Within a calculation of masses (PBEsol's bands fitted to HSE06's, with spin-orbit coupling), HgIn2Se4 (space group I-4) (carriers: holes) is found to have a mean hole mass in HSE06 of 0.76 mₑ, a hole mass in HSE06, in the lightest direction of 0.69 mₑ, a hole mass in HSE06, in the heaviest direction of 0.95 mₑ, a density-of-states mass of the holes in HSE06 of 0.59 mₑ, an assured density-of-states mass of the holes in HSE06 of 0.59 mₑ and a complexity factor of the holes in HSE06 of 0.70.
Within rev-vdW-DF2, ordered W0.5Mo0.5Te2 (space group P-6m2) is found to have a volume of 25.4 Å³ per atom.
PbSO4 (space group P3_221) was studied in DFT (r2SCAN), where its density equals 4.98 g/cm³ and its cohesive energy equals 4.42 eV/atom. Experimentally, PbSO4 (Pnma) has a cohesive energy of 2390.4 kJ/mol (standard enthalpy of atomisation at 298 K). Experimentally, PbSO4 (anglesite, Pnma) has a density of 6.38 g/cm³.
YB6 (space group P4/mmm) was studied in DFT (r2SCAN), where its lowest optical vibration at Γ equals -20 cm⁻¹ and its highest vibration at Γ, without the longitudinal shift equals 1345 cm⁻¹.
Within GW (G0W0 from r2SCAN), InTeI (space group P3m1) (start: r²SCAN) is found to have a computed band gap of 2.35 eV.
Within DFT (r2SCAN), BaB2C6 (space group Cccm) is found to have a volume of 13.5 Å³ per atom.
Within DFT (r2SCAN), La2Pd2AsP (space group P-6m2) is found to have a volume of 21.8 Å³ per atom.
Within DFT (r2SCAN), ZrNiAl5 (space group P4/mmm) is found to have a density of 4.20 g/cm³, an energy above competing phases of 21 meV/atom, a cohesive energy of 4.55 eV/atom and a states at Fermi level of 0.31 per eV per atom.
Sr(PF6)Cl (space group P4/nmm) was studied in DFT (r2SCAN), where its density equals 3.39 g/cm³, its energy above competing phases equals -29 meV/atom and its cohesive energy equals 4.41 eV/atom.
Within DFT (r2SCAN), PaNi2 (space group Fd-3m) is found to have a highest zone-centre line's slope with pressure of 3.74 cm⁻¹ per GPa, a highest zone-centre line's Grüneisen parameter of 2.18, a highest Raman-active line's slope with pressure of 1.36 cm⁻¹ per GPa, a least Grüneisen parameter of a zone-centre line above 50 cm⁻¹ of 1.90, a bulk modulus under hydrostatic pressure of 173 GPa and a highest vibration at Γ, without the longitudinal shift of 296 cm⁻¹.
Within DFT (r2SCAN), Rb2CuScBr6 (space group Fm-3m) is found to have a net magnetic moment of 0.00 μB per atom.
LiSbP2Se6 (space group R-3) was studied in DFT (r2SCAN), where its static dielectric constant equals 20.0.
ScCuAsCl (space group P-3m1) was studied in r2SCAN, of the electrons alone, at long wavelengths, where its refractive index equals 3.053 and its birefringence equals 1.217.
CdSb8As (space group R-3m) was studied in r2SCAN+rVV10, where its formation energy equals 0.06 eV per atom.
RbN3 (space group Cmcm) was studied in an optimally tuned hybrid with spin-orbit coupling, where its computed band gap equals 7.63 eV.
Within DFT (r2SCAN), SrCa3SnS5 (space group P1) is found to have a formation energy of -2.03 eV per atom.